Computed values

With r2SCAN, we obtain for MgS (P6_3mc) (at a temperature of 300 K) a size of cubic forces relative to harmonic forces in per cent for classical thermal motion of 21, a Γ_4ph as a percentage of Γ_total for heat-carrying phonons of 11 and a Wigner coherence term as a percentage of total κL of 2.